Simulation summary

PBEsol gives SiC (silicon carbide) in Pnnm, no. 58 a lowest q = 0 optical phonon frequency ν_opt (minus sign if imaginary) of 191.7 1/cm. PBEsol predicts that chalcopyrite zinc germanium phosphide has a lowest q = 0 optical phonon frequency ν_opt (minus sign if imaginary) of 92.66 1/cm. SevenNet-0 (machine-learned potential) gives TiVCrN3 in P3m1, no. 156 (remark: doubtful: it relaxed to a cell whose proportions differ from the given one's by over 8%) a lowest q = 0 optical phonon frequency ν_opt (minus sign if imaginary) of -32.18 1/cm. PBE+D3(BJ) gives tetragonal bismuth oxychloride in P4/nmm, no. 129 (at 8 gigapascals) a lowest q = 0 optical phonon frequency ν_opt (minus sign if imaginary) of 81.10 1/cm. PBEsol+D3 gives a sheet of GaN a lowest q = 0 optical phonon frequency ν_opt (minus sign if imaginary) of 257.6 1/cm. PBEsol predicts that RbNbSe3 in Amm2, no. 38 has a lowest q = 0 optical phonon frequency ν_opt (minus sign if imaginary) of 55.33 1/cm. PET-MAD-S 1.6 (machine-learned potential) gives InSe in Pnnm (on the lattice of InS) a lowest q = 0 optical phonon frequency ν_opt (minus sign if imaginary) of 30.10 1/cm. PBEsol gives RbCd4P3 in R-3m, no. 166 (in the KCd4P3 lattice) a lowest q = 0 optical phonon frequency ν_opt (minus sign if imaginary) of 39.92 1/cm. r2SCAN+rVV10 gives 3R graphite (carbon) (+2% biaxial strain parallel to (0001), zero out-of-plane strain) a lowest q = 0 optical phonon frequency ν_opt (minus sign if imaginary) of 874.9 1/cm. In experiments on K2SiO3 (phase not stated), the refractive index is 1.521 (at 589 nm, middle principal value, 298 K). PBEsol predicts that K2SiO3 (potassium metasilicate) in Cmc21, no. 36 has a lowest q = 0 optical phonon frequency ν_opt (minus sign if imaginary) of 72.57 1/cm, a mean electronic dielectric constant ε∞ of 2.497 and a directionally averaged long-wavelength refractive index of 1.580. SevenNet-0 (machine-learned potential) gives In3GaN4 in P3m1 (on the lattice of In3ScN4) a lowest q = 0 optical phonon frequency ν_opt (minus sign if imaginary) of 62.08 1/cm. SevenNet-0 (machine-learned potential) gives Ba4MgCdSn2 in R-3m a lowest q = 0 optical phonon frequency ν_opt (minus sign if imaginary) of 27.78 1/cm. PET-MAD-S 1.6 (machine-learned potential) gives hcp aluminum a lowest q = 0 optical phonon frequency ν_opt (minus sign if imaginary) of 159.3 1/cm. PBE predicts that a 2D sheet of SnS (tin monosulfide) (in the SnSe lattice) has a lowest q = 0 optical phonon frequency ν_opt (minus sign if imaginary) of 54.89 1/cm. PET-OMat-S (machine-learned potential) gives LaRu2FeO6 in R3, no. 146 a lowest q = 0 optical phonon frequency ν_opt (minus sign if imaginary) of 81.16 1/cm. PBEsol predicts that SiGe in P-6m2 has a lowest q = 0 optical phonon frequency ν_opt (minus sign if imaginary) of 66.04 1/cm. MACE-MPA-0 (machine-learned potential) gives Mg2CdZnO4 in P3m1, no. 156 (shear strain of +2.25% between the [1-100] and [0001] directions) a lowest q = 0 optical phonon frequency ν_opt (minus sign if imaginary) of 52.45 1/cm. SevenNet-l3i5 (machine-learned potential) gives InB3N4 in P3m1, no. 156 a lowest q = 0 optical phonon frequency ν_opt (minus sign if imaginary) of 99.24 1/cm. rVV10 predicts that 2H-chromium diselenide ((0001) in-plane biaxial strain of +2%) has a lowest q = 0 optical phonon frequency ν_opt (minus sign if imaginary) of 31.08 1/cm. rSCAN predicts that zinc blende indium nitride ((001) in-plane biaxial strain of -2.4%) has a lowest q = 0 optical phonon frequency ν_opt (minus sign if imaginary) of 460.4 1/cm. r²SCAN gives ScInN2 in P4/mmm, no. 123 a lowest q = 0 optical phonon frequency ν_opt (minus sign if imaginary) of 163.3 1/cm. PET-OMAD-S (machine-learned potential) predicts that V6BiN2 in P312, no. 149 has a lowest q = 0 optical phonon frequency ν_opt (minus sign if imaginary) of -95.26 1/cm. PBE gives NaO in Immm a lowest q = 0 optical phonon frequency ν_opt (minus sign if imaginary) of 174.4 1/cm. MACE-MPA-0 (machine-learned potential) gives CdIn4As4O in R3m, no. 160 a lowest q = 0 optical phonon frequency ν_opt (minus sign if imaginary) of -45.94 1/cm. PBE gives Al3As2Sb in P3m1 a lowest q = 0 optical phonon frequency ν_opt (minus sign if imaginary) of 53.22 1/cm. PET-OMAD-S (machine-learned potential) gives HfCo2 in Fd-3m, no. 227 a lowest q = 0 optical phonon frequency ν_opt (minus sign if imaginary) of 108.4 1/cm. PBE+D3(BJ) gives TiSnSe4 in P3m1, no. 156 (uniaxial [0001] strain of +2.25%, laterally clamped) a lowest q = 0 optical phonon frequency ν_opt (minus sign if imaginary) of 19.38 1/cm. PBE predicts that GeSi2N4 in Pm has a lowest q = 0 optical phonon frequency ν_opt (minus sign if imaginary) of 135.0 1/cm and a mean electronic dielectric constant ε∞ of 4.551. revPBE gives GaBP2 in P3m1, no. 156 a lowest q = 0 optical phonon frequency ν_opt (minus sign if imaginary) of 118.1 1/cm. rigid-ion Morse (force field) gives ilmenite-type magnesium metasilicate ((0001) in-plane biaxial strain of +1.5%) a lowest q = 0 optical phonon frequency ν_opt (minus sign if imaginary) of 181.5 1/cm. r²SCAN gives a 2D sheet of WS2 (tungsten disulfide) (under an in-plane biaxial strain of +1.6%) a lowest q = 0 optical phonon frequency ν_opt (minus sign if imaginary) of 289.6 1/cm. PET-OMAD-S (machine-learned potential) predicts that ZrSn3Te8 in R-3m, no. 166 has a lowest q = 0 optical phonon frequency ν_opt (minus sign if imaginary) of 11.79 1/cm.